First-principles data

HSE06 run on HgP2 (#14), on the lattice of ZnP2 finished: calculated band-gap energy = 1.24 eV